Computed values

RuAl (CsCl-type) Σ7(321)[-111] STGB with Mn substituted for Al, segregant areal density 1.0 nm^-2 / PBEsol (remark: not checked against measurements; the solute's site lies off the boundary plane) / minimum E_seg with respect to an equivalent bulk RuAl site (negative if bound): 0.00 eV